First-principles data

Calculations on a surface Mo atom (bonded to 2 O and 10 Mo, and to I of the adsorbate; 1.0 Å below the adsorbate-free surface's top heavy atom; one of 2 alike) beside reacted SiH2I2 (split into SiH2 (on O) and 2 × I (on Mo)) on O(2×1)/Mo(110) with threefold-hollow adsorption at θ_O = 0.5 (coverage = 0.89/nm2) with r2SCAN+rVV10 (remark: other products may be lower) yield a shortest Mo–O bond length of 2.04 Å, a longest Mo–O bond of 2.34 Å, a shortest Mo-Mo bond distance of 2.68 Å, a length of the longest molybdenum–molybdenum bond of 3.20 Å and an interatomic distance of the Mo-I bond (substrate to adsorbate) of 2.86 Å.